Simulation summary

[HSE06] Sc3As2S, (010) film, about 8 Å thick, with Al for the outermost Sc: computed band gap = 0.00 eV
[HSE06] trigonal SrMgZn2Ge2 (space group P-3m1): computed band gap = 0.00 eV
[TASK] orthorhombic InAl2AsSb2 (010) surface (space group Imm2), 6.5 Å film: computed band gap = 0.76 eV
[PBEsol] monoclinic MgHf2S4 (space group C2/m): computed band gap = 0.00 eV
[rev-vdW-DF2] MgSc2Hf (space group P4/mmm), (110) surface, 11.3 Å film: computed band gap = 0.00 eV
[HISS] orthorhombic Sc2O2ClBr (space group Pmm2), atomically thin sheet, 3 layers: computed band gap = 5.38 eV
[HSE06] Y2RhSi2 (space group C2/m), (010) surface, 8.3 Å film: computed band gap = 0.00 eV
[HSE06] Fe2PtPd (space group P4/mmm), (110) surface, 5.7 Å film: computed band gap = 0.00 eV
[HSE12+SOC] tetragonal cadmium telluride (CdTe) (space group P42/mnm), (001) surface, 11.5 Å film: computed band gap = 2.20 eV; vs experiment: bulk CdTe (F-43m): band gap = 1.5 eV (bulk)
[PBEsol+D3] In2BP3 (space group I-4m2), (100) surface, 5.6 Å film: computed band gap = 0.00 eV
[HISS] triclinic ordered In0.5Al0.5Se (space group P-1): computed band gap = 1.00 eV
[evGW0@r2SCAN] BeZnS2 (space group Pmn21): computed band gap = 4.36 eV